rhombohedral AlMg2O6Ta (space group R3) was studied in r2SCAN+rVV10, where its calculated band-gap energy equals 4.90 eV.
monoclinic CGe3Si2 (space group Cm) was studied in DFT (r2SCAN), where its calculated band-gap energy equals 0.00 eV.
Within HSEsol, ZnTaNi2 (space group P4/mmm) (on the lattice of MgTaNi2) is found to have a calculated band-gap energy of 0.00 eV.
Within hybrid DFT (HSE06), Hf2TlC (space group P63/mmc) (+3% uniaxial strain along [0001]) is found to have a calculated band-gap energy of 0.00 eV.